Task: estimate the r²SCAN+rVV10 with the gap of HSE06, with independent particles result for BiRhSe (P2<sub>1</sub>3, no. 198).
Answer: extinction coefficient k of the film at 193 nm 1.84 and thin-film refractive index (n) at λ = 193 nm 1.19

Q: What does r²SCAN+rVV10 with the gap of HSE06, with independent particles give for wurtzite MgTe (P63mc)?
A: The extinction coefficient k of the film at 193 nm is 2.15 and the thin-film refractive index (n) at λ = 193 nm is 2.05.

Q: What does r²SCAN, with independent particles give for Sm<sub>3</sub>Co<sub>6</sub>Sn<sub>5</sub> (Immm, no. 71)?
A: The extinction coefficient k of the film at 193 nm is 2.34 and the thin-film refractive index (n) at λ = 193 nm is 1.57.

Task: estimate the r²SCAN+rVV10 with the gap of HSE06, with independent particles result for LaZnSbO (P4/nmm, no. 129).
Answer: extinction coefficient k of the film at 193 nm 1.95 and thin-film refractive index (n) at λ = 193 nm 1.44

Q: What does r²SCAN+rVV10, with independent particles give for Ga4GeTe3 (Pm-3m)?
A: The extinction coefficient k of the film at 193 nm is 2.20 and the thin-film refractive index (n) at λ = 193 nm is 1.15.

Task: estimate the r²SCAN+rVV10, with independent particles result for Rh<sub>2</sub>InAs (P2<sub>1</sub>, no. 4).
Answer: extinction coefficient k of the film at 193 nm 2.35 and thin-film refractive index (n) at λ = 193 nm 1.87

Task: estimate the r²SCAN, with independent particles result for TiAl<sub>2</sub>Si (I4/mmm, no. 139).
Answer: extinction coefficient k of the film at 193 nm 3.21, thin-film refractive index (n) at λ = 193 nm 1.05 and thickness needed to block 193 nm light to OD 3 34 nm

Q: What does r²SCAN with the gap of HSE06, with independent particles give for GaTaBr<sub>8</sub> (Cmcm, no. 63)?
A: The extinction coefficient k of the film at 193 nm is 0.48 and the thin-film refractive index (n) at λ = 193 nm is 1.97.

Q: What does r²SCAN, with independent particles give for Sc12Co6Al (Im-3)?
A: The extinction coefficient k of the film at 193 nm is 1.88 and the thin-film refractive index (n) at λ = 193 nm is 1.01.

Task: estimate the r²SCAN+rVV10, with independent particles result for Hf<sub>2</sub>AsTe<sub>2</sub> (R-3m, no. 166).
Answer: extinction coefficient k of the film at 193 nm 1.97, thin-film refractive index (n) at λ = 193 nm 1.94 and thickness needed to block 193 nm light to OD 3 54 nm

Q: What does r²SCAN, with independent particles give for V<sub>6</sub>RhSi (Pm-3, no. 200)?
A: The extinction coefficient k of the film at 193 nm is 2.44 and the thin-film refractive index (n) at λ = 193 nm is 1.34.

Q: What does r²SCAN, with independent particles give for Bi-II?
A: The extinction coefficient k of the film at 193 nm is 1.80 and the thin-film refractive index (n) at λ = 193 nm is 0.91.

Task: estimate the r²SCAN, with independent particles result for Y<sub>6</sub>Ir<sub>2</sub>O (P2<sub>1</sub>/c, no. 14).
Answer: extinction coefficient k of the film at 193 nm 1.64, thin-film refractive index (n) at λ = 193 nm 1.42 and thickness needed to block 193 nm light to OD 3 67 nm

Q: What does r²SCAN, with independent particles give for NiPdSn<sub>4</sub> (P4/mmm, no. 123)?
A: The extinction coefficient k of the film at 193 nm is 2.10, the thin-film refractive index (n) at λ = 193 nm is 0.93 and the thickness needed to block 193 nm light to OD 3 is 54 nm.

Task: estimate the r²SCAN with the gap of HSE06, with independent particles result for zinc-blende MgSe.
Answer: extinction coefficient k of the film at 193 nm 1.95 and thin-film refractive index (n) at λ = 193 nm 2.51

Q: What does r²SCAN, with independent particles give for Y12Cu5Sn (Immm)?
A: The extinction coefficient k of the film at 193 nm is 1.50, the thin-film refractive index (n) at λ = 193 nm is 1.09 and the thickness needed to block 193 nm light to OD 3 is 75 nm.

Task: estimate the r²SCAN with the gap of HSE06, with independent particles result for La2NiPtO6 (P21/c).
Answer: extinction coefficient k of the film at 193 nm 0.81, thin-film refractive index (n) at λ = 193 nm 2.32 and thickness needed to block 193 nm light to OD 3 129 nm

Task: estimate the r²SCAN, with independent particles result for Mn<sub>4</sub>Ir<sub>7</sub>Ge<sub>6</sub> (Im-3m, no. 229).
Answer: extinction coefficient k of the film at 193 nm 1.83, thin-film refractive index (n) at λ = 193 nm 1.96 and thickness needed to block 193 nm light to OD 3 58 nm

Q: What does r²SCAN, with independent particles give for La<sub>3</sub>Pt<sub>4</sub>In<sub>7</sub> (C2/m, no. 12)?
A: The extinction coefficient k of the film at 193 nm is 1.90, the thin-film refractive index (n) at λ = 193 nm is 1.28 and the thickness needed to block 193 nm light to OD 3 is 58 nm.

Task: estimate the r²SCAN with the gap of HSE06, with independent particles result for Sm<sub>6</sub>RuO<sub>12</sub> (R-3, no. 148).
Answer: extinction coefficient k of the film at 193 nm 0.57 and thin-film refractive index (n) at λ = 193 nm 2.35

Task: estimate the r²SCAN, with independent particles result for Ti<sub>4</sub>MoC<sub>4</sub>N (R-3m, no. 166).
Answer: extinction coefficient k of the film at 193 nm 2.24, thin-film refractive index (n) at λ = 193 nm 2.04 and thickness needed to block 193 nm light to OD 3 47 nm

Task: estimate the r²SCAN, with independent particles result for LuMoC<sub>2</sub> (R-3m, no. 166).
Answer: extinction coefficient k of the film at 193 nm 2.29, thin-film refractive index (n) at λ = 193 nm 1.79 and thickness needed to block 193 nm light to OD 3 47 nm

Q: What does r²SCAN+rVV10 with the gap of HSE06, with independent particles give for SnGeTe<sub>2</sub> (Pm, no. 6)?
A: The extinction coefficient k of the film at 193 nm is 2.02 and the thin-film refractive index (n) at λ = 193 nm is 0.99.

Q: What does r²SCAN+U with the gap of HSE06, with independent particles give for inverse trirutile Cr<sub>2</sub>TeO<sub>6</sub>?
A: The extinction coefficient k of the film at 193 nm is 0.71 and the thin-film refractive index (n) at λ = 193 nm is 2.58.